V₃Cr₃Si₂ (vanadium chromium silicide) (space group R32) was studied in LDA (remark: doubtful: it includes the strain energy of another functional's geometry), where its alloy formation enthalpy from the Pm3̄n parent compounds V₃Si and Cr₃Si equals -59.02 meV/atom.